Simulation summary

compound	symmetry	functional	density of electronic states g(E) within roughly 0.2 eV on either side of the Fermi level [states/eV per atom]	mean Fermi velocity ⟨v_F⟩ [10⁵ m/s]	Hill shear modulus [GPa]	modulus of elasticity (Hill average) [GPa]	C11 [GPa]	C12 [GPa]
cubic RhRuTiTl	F4̄3m	DFT-r2SCAN	0.178	3.405	76.40	203.3	286.7	157.0